| Compound | System | Theory | Remark | a_iso(²⁷Al) [MHz] | b(²⁷Al) = (A∥ − A_iso)/2 [MHz] |
|---|---|---|---|---|---|
| w-AlN | boron–vacancy defect pair (BAl–VN), charge 0, spin 1/2, about Cs symmetry, nucleus: Al with 3 N at 1.89 to 1.90 Å, 3.36 Å from the atom with the most spin | DFT-HSE06 | the isotropic part lacks core polarization | 35.0 | 4.58 |